{"formula": "*SiHBr3 → *SiHBr2 + *Br on t-MoSi2(112) (tetragonal phase, Si-terminated)", "xc": "rev-vdW-DF2", "remark": "not checked against measurements", "energy change of the surface reaction, each species adsorbed on its own [eV]": -1.43}
{"formula": "clean Ru(0001) surface", "case": "reaction Ru(EtCp)2 → C14H17Ru* + H* (by C-H scission; Ru(EtCp)2 = bis(ethylcyclopentadienyl)ruthenium) at a full inhibitor layer of benzenethiol (bound by PhSH → C6H5* + S* + ½ H2; 1.9 per nm²), 1.57 nm² periodic slab model", "xc": "rev-vdW-DF2//r²SCAN+rVV10", "remark": "not checked against measurements; the inhibitors move aside, over an unknown barrier", "E(adsorbed products) − E(separated reactants) [eV]": 1.02}
{"formula": "β-Si3N4(0001) with 6.0 OH/nm² and 6.0 NH/nm²", "case": "reaction O-H* + Mo(NtBu)2(NMe2)2 → O-Mo(NtBu)2(NMe2)* + HNMe2 (Mo(NtBu)2(NMe2)2 = bis(tert-butylimido)bis(dimethylamido)molybdenum), 1.50 nm² periodic slab model", "xc": "optB88-vdW//r²SCAN+rVV10", "remark": "not checked against measurements; the slab has a lower form", "E(adsorbed products) − E(separated reactants) [eV]": -1.87, "reaction energy from the separated reactants to the separated products [eV]": -1.38, "product desorption energy [eV]": 0.49}
{"formula": "surface reaction cyclo[C(CH3)N(CH3)SiHN(CH3)](ads) → cyclo[C(CH3)N(CH3)SiN(CH3)](ads) + H(ads) on Co(0001)", "xc": "rev-vdW-DF2", "remark": "not checked against measurements", "energy change of the surface reaction, each species adsorbed on its own [eV]": -0.20}